Computed values

Crystal  Space group  Case  Functional  Remark  Ideal strength in compression (first peak of true stress vs. strain) [GPa]  Compressive ε$_{eng}$ at σ$_{peak}$ [%]  Normalised ideal strength σ$_{id}$/E
InAs  F$\bar{4}$3m, no. 216  [110] compression with full transverse and shear relaxation  DFT-r2SCAN  not checked against measurements; in r2SCAN an instability sets in before the peak  17.2  18  0.222